Simulation summary

hexagonal Sc6GaSn2 (P-62m, No. 189); DFT-r2SCAN; magnetization M: 0.56 μB/atom
CsPuF4 (Pnma); r2SCAN+U; magnetization M: 0.83 μB/atom
tetragonal Mn4Pd4Pt5 (I4/m, No. 87); DFT-r2SCAN; magnetization M: 0.00 μB/atom
K2Ca2NpO6 (C2/m); DFT-r2SCAN; magnetization M: 0.09 μB/atom